Simulation summary

* Li2O [P42/mnm], (101) surface, 10.0 Å film: HSE06 E<sub>vac</sub> − E<sub>VBM</sub> 4.95 eV